DFT results

DD-PBE0 on HSE06 geometries run on β-Si3N4 (P63/m), P on Si's site next to interstitial H, charge +1, spin 1/2, about C1 symmetry, nucleus: N with 1 P at 1.66 Å and 2 Si at 1.79 Å, 2.47 Å from the atom with the most spin (remark: this charge is never the stable one) finished: isotropic ¹⁴N hyperfine coupling a = 4.03 MHz, axial ¹⁴N hyperfine coupling b (A∥ = a + 2b) = 2.05 MHz, quadrupole coupling eQVzz/h of ¹⁴N = -3.19 MHz, net spin on the atom (in its Voronoi cell) = 0.032 electrons
PBEsol on HSE06 geometries run on wurtzite gallium(III) nitride, Ge-for-N substitution, charge +1, spin 1, about C3v symmetry, nucleus: N with 4 Ga at 1.92 to 1.97 Å, 3.24 Å from the atom with the most spin, mean of 6 alike finished: isotropic ¹⁴N hyperfine coupling a = 5.32 MHz, axial ¹⁴N hyperfine coupling b (A∥ = a + 2b) = 2.17 MHz, quadrupole coupling eQVzz/h of ¹⁴N = 0.34 MHz, net spin on the atom (in its Voronoi cell) = 0.086 electrons